{"formula": "O3W", "sg": "P-42_1m, tetragonal", "case": "Li_W center, 1 of 8 replaced", "xc": "PBEsol", "substitution energy [eV]": 8.43}
{"formula": "melilite-type Ba2Ge2MgO7", "case": "Cl_O center (next to 1 Ge), 1 of 14 replaced", "xc": "HSE06", "substitution energy [eV]": 3.41}